We ran DFT (PBEsol) on Na2ZnSnO4 (C2221) and found that its density is 4.075 g/cm³, its mean distance to the nearest neighbour is 2.032 Å, its lattice constant a is 7.980 Å, its lattice constant b is 8.058 Å and its mean distance from the Sn site to its 4 nearest neighbours is 1.969 Å.
We ran DFT (PBEsol) on ZrRuN₂ (R3̄m) (uniaxial strain ∥ [112̄0]: +3%, transverse dimensions constant) and found that its energy relative to the unstrained cell is 16.54 meV/atom and its uniaxial stress, positive in tension is 16.76 GPa.
When L12 Pt3In (Pm-3m) (+1.6% biaxial strain in the (111) plane, other dimensions held) is calculated with DFT (PBEsol), the density of states at the Fermi level is 0.837 states/eV per atom, the mean Fermi velocity is 3.765 10⁵ m/s, the energy relative to the unstrained cell is 11.94 meV/atom and the mean in-plane stress, positive in tension is 7.366 GPa.
When Sn₂GeSi₃N₈ (Pm) (-1% biaxial strain parallel to (010)) is calculated with DFT-LDA, the calculated smallest direct gap is 2.149 eV.